## Nb5Pd2 in I4/mmm, (100) slab, thickness t = 6.6 Å
PET-OMat-S (machine-learned potential) results
surface energy: 2.23 J/m²

## La3Pt2NiIn3 in P-62m, (10-10) slab, thickness t = 13.1 Å
DFT (PBEsol) results
surface energy: 1.24 J/m²

## CoPt2 in P-62m, (10-10) slab, thickness t = 12.6 Å
DFT (r2SCAN) results
surface energy: 1.78 J/m²

## Zr2AlN in R-3m, (11-20) slab, thickness t = 6.4 Å
DFT (PBEsol) results
surface energy: 2.01 J/m²

## La2Ni2Sn in P4/mbm, (100) slab, thickness t = 11.2 Å
DFT (r2SCAN) results
surface energy: 1.09 J/m²

## Ag2ClF2 in Fddd, (001) slab, thickness t = 4.7 Å
r²SCAN+D3(BJ)-ATM results
surface energy: 0.41 J/m²

## Y2ZrAs3 in I4/mmm, (100) surface, 8.0 Å film
mBEEF results
remark: doubtful: it includes the strain energy of another functional's geometry
surface energy: 1.22 J/m²

## VCo4Al5 in P4/mmm, (101) surface, 5.5 Å film
DFT (r2SCAN) results
remark: doubtful
surface energy: 2.49 J/m²

## CuHgInTe3 in Cm, (010) slab, thickness t = 8.9 Å
DFT (PBEsol) results
surface energy: 0.29 J/m²

## Ti2MoGe6 in C222, (001) slab, thickness t = 13.4 Å
DFT (PBEsol) results
surface energy: 1.71 J/m²

## Nb2Pd in Fmmm, (100) slab, thickness t = 9.0 Å
mBEEF results
remark: doubtful: it includes the strain energy of another functional's geometry
surface energy: 2.30 J/m²

## Fr2Pd3Te4 in Fmmm, (110) slab, thickness t = 11.9 Å
hybrid DFT (HSE06) results
remark: doubtful: it includes the strain energy of another functional's geometry
surface energy: 0.50 J/m²

## ZnGePAs in Cc, (010) surface, 3.9 Å film
DFT (r2SCAN) results
surface energy: 0.64 J/m²

## Mo2Ru3Ni in P-6m2, (11-20) slab, thickness t = 4.1 Å
DFT (r2SCAN) results
remark: doubtful
surface energy: 2.66 J/m²

## Ru2Rh2Co3 in R3m, (11-20) slab, thickness t = 6.5 Å
vdW-DF2 results
remark: doubtful: it includes the strain energy of another functional's geometry
surface energy: 1.81 J/m²

## LaNi4Zn2 in I4/mmm, (101) slab, thickness t = 11.7 Å
WC results
remark: doubtful: it includes the strain energy of another functional's geometry
surface energy: 1.61 J/m²

## NbPtSi in Pnma, (010) slab, thickness t = 5.7 Å
hybrid DFT (HSE06) results
remark: doubtful: it includes the strain energy of another functional's geometry
surface energy: 2.57 J/m²

## Rh2InP in Pmmn, (100) slab, thickness t = 3.5 Å
DFT (LDA) results
remark: doubtful: it includes the strain energy of another functional's geometry
surface energy: 1.51 J/m²

## CsSbF4 in C2, (100) slab, thickness t = 7.5 Å
mBEEF results
remark: doubtful: it includes the strain energy of another functional's geometry
surface energy: 0.13 J/m²

## CaLaCuGa in F-43m, (110) slab, thickness t = 12.8 Å
PET-MAD-S 1.6 (machine-learned potential) results
surface energy: 0.75 J/m²

## ordered IrIn0.2Ga0.8 in P4/mmm, (110) slab, thickness t = 6.3 Å
vdW-DF2 results
remark: doubtful: it includes the strain energy of another functional's geometry
surface energy: 0.71 J/m²

## CaAlSiH in P3m1, (11-20) slab, thickness t = 8.2 Å
DFT (PBEsol) results
surface energy: 1.03 J/m²

## Cs2SeF4Cl2 in I4/m, (101) slab, thickness t = 11.6 Å
HISS+SOC results
remark: doubtful: it includes the strain energy of another functional's geometry
surface energy: 0.08 J/m²

## Y3Ge2 in P4/mbm, (100) slab, thickness t = 11.3 Å
SevenNet-l3i5 (machine-learned potential) results
surface energy: 0.97 J/m²

## half-Heusler LiGaSi, (110) slab, thickness t = 10.3 Å
DFT (r2SCAN) results
surface energy: 1.12 J/m²

## Hf2PtNiSi2 in R3m, (11-20) slab, thickness t = 4.2 Å
DFT (r2SCAN) results
surface energy: 2.21 J/m²

## Sr2RuGa3 in P63/mmc, (10-10) slab, thickness t = 14.9 Å
DFT (r2SCAN) results
surface energy: 0.71 J/m²

## Ta4Mo in R-3m, (10-11) slab, thickness t = 11.5 Å
EAM (force field) results
surface energy: 2.69 J/m²

## Ta6Ru7 in R-3m, (10-11) surface, 4.4 Å film
hybrid DFT (HSE06) results
remark: doubtful: it includes the strain energy of another functional's geometry
surface energy: 2.80 J/m²

## MnSn in P6/mmm, (10-10) slab, thickness t = 16.9 Å
DFT (PBEsol) results
surface energy: 1.45 J/m²

## GdInO3 in Pnma, (001) surface, 8.3 Å film
hybrid DFT (HSE06) results
remark: doubtful: it includes the strain energy of another functional's geometry
surface energy: 1.28 J/m²

## NiCu3Al in R3m, (11-20) surface, 6.5 Å film
DFT (r2SCAN) results
remark: doubtful: it includes the strain energy of another functional's geometry
surface energy: 1.57 J/m²